SevenNet-l3i5 (machine-learned potential) gives Cr<sub>Al</sub> in B8 aluminium phosphide (1 out of 18) a substitution energy of -0.1 eV.